DFT results

1. MnFeCo$_{4}$Si$_{2}$ [P4/mmm]: DFT (r2SCAN) density 7.65 g/cm^3, energy relative to competing phases -13 meV atom⁻¹, atomization energy per atom 4.99 eV atom⁻¹, total DOS at the Fermi energy 0.18 per eV per atom
2. Hf$_{5}$Ir$_{13}$Cu$_{2}$ [P4/mmm]: DFT-PBE density 18.88 g/cm^3, energy relative to competing phases 9 meV atom⁻¹, atomization energy per atom 7.42 eV atom⁻¹, total DOS at the Fermi energy 0.62 per eV per atom
3. Cr7Ni2Sb8 [P1]: DFT (r2SCAN) density 7.08 g/cm^3, atomization energy per atom 3.26 eV atom⁻¹, total DOS at the Fermi energy 0.414 per eV per atom
4. Li$_{2}$AuBi [F$\bar{4}$3m]: r2SCAN+rVV10 density 9.21 g/cm^3, energy relative to competing phases 22 meV atom⁻¹, atomization energy per atom 2.83 eV atom⁻¹, total DOS at the Fermi energy 0.10 per eV per atom